Computed values

4H-SiC, interstitial Ta atom (Ta_{i}), 4H polytype, charge 0, spin 1/2, about C3v symmetry, nucleus: C with 4 Si at 1.87 to 1.89 Å, 5.03 Å from the atom with the most spin, mean of 3 alike by DD-PBE0 on HSE06 geometries → isotropic ¹³C hyperfine coupling constant 12.0 MHz, anisotropic ¹³C HFC A_aniso (A∥ = A_iso + 2A_aniso) 0.57 MHz, integrated spin magnetization in the atom's Voronoi volume 0.006 electrons